Computed values

## hydroxylated monoclinic HfO2(-111), with 2.3 terminal OH and 2.3 bridging OH per nm², after replacing 1.5 OH per nm² by Br, reaction OH(surface) + HBr(g) → Br(surface) + H2O(g), 1.31 nm² surface cell
HSE06//r2SCAN+rVV10 results
remark: not checked against measurements
mean reaction energy between zero coverage and this coverage: -0.57 eV
coverage-averaged reaction energy, 0.8 nm⁻² → this coverage: -0.63 eV

## clean Cu(111) surface after uptake of 4.6 I atoms/nm², reaction HI(g) → I(surface) + 1/2 H2(g), 0.66 nm² surface cell
r2SCAN+rVV10 results
remark: this method missed its lab check
mean reaction energy between zero coverage and this coverage: -2.02 eV

## initially bare Si0.5Ge0.5(100), with buckled dimers (p(2×2)), after adsorbing 0.8 HCl per nm², reaction HCl(g) → HCl(surface, split or whole), 1.23 nm² surface cell
r2SCAN+rVV10 results
remark: this method missed its lab check on metals; one random arrangement of the alloy
mean reaction energy between zero coverage and this coverage: -2.45 eV

## originally bare AlN(10-10) in which 1.1 N per nm² were replaced by 3 F apiece, reaction N(surface) + 3 HF(g) → 3 F(surface) + NH3(g), 0.93 nm² surface cell
r2SCAN+rVV10 results
remark: not checked against measurements
mean reaction energy between zero coverage and this coverage: -7.07 eV

## initially bare Si(100), with buckled dimers (p(2×2)), after adsorbing 5.1 Cl per nm², reaction 1/2 Cl2(g) → Cl(surface), 1.18 nm² cell
RPBE//r2SCAN+rVV10 results
remark: r2SCAN+rVV10 missed its lab check on metals
mean reaction energy between zero coverage and this coverage: -2.37 eV
coverage-averaged reaction energy, 3.4 nm⁻² → this coverage: -2.38 eV

## initially bare β-Si3N4(10-10), after adsorbing 13.6 Cl per nm², reaction 1/2 Cl2(g) → Cl(surface), 1.32 nm² cell
HSE06//r2SCAN+rVV10 results
remark: not checked against measurements; a rebuilt layer, which a real surface needn't reach
mean reaction energy between zero coverage and this coverage: -0.75 eV
coverage-averaged reaction energy, 9.1 nm⁻² → this coverage: 0.74 eV

## clean Al(100) surface after uptake of 6.3 O atoms/nm², reaction H2O(g) → O(surface) + H2(g), 1.27 nm² surface cell
RPBE//r2SCAN+rVV10 results
remark: r2SCAN+rVV10 missed its lab check; a rebuilt layer, which a real surface needn't reach
mean reaction energy between zero coverage and this coverage: -1.81 eV

## hydroxylated β-Ga2O3(010) surface (5.8 terminal OH nm⁻², 5.8 bridging OH nm⁻²) after substitution of Cl for 8.7 OH nm⁻², reaction OH(surface) + HCl(g) → Cl(surface) + H2O(g), 1.37 nm² surface cell
HSE06//r2SCAN+rVV10 results
remark: not checked against measurements; a rebuilt layer, which a real surface needn't reach
mean reaction energy between zero coverage and this coverage: -0.16 eV
coverage-averaged reaction energy, 5.8 nm⁻² → this coverage: 0.22 eV